FeIn2S4 (#82) | DFT (r2SCAN) (remark: doubtful: it includes the strain energy of another functional's geometry) | formation energy -0.66 eV atom⁻¹
Ti4N3 (Cmmm) | r²SCAN-L | atomic volume 10.8 Å³/atom
Na3VTe4 (P-43m) | PET-OMAD-S (machine-learned potential) | formation energy -0.45 eV atom⁻¹
PbTe (Pm-3m) | DFT (LDA) | spectral reflectance at 589 nm 63.55 % | n(589 nm) 3.842 | extinction coefficient k at 589 nm 4.327 | n(193 nm) 0.801 | extinction coefficient k at 193 nm 1.917; vs lab value: PbTe (Fm-3m): refractive index = 5.48 (at 18520 nm)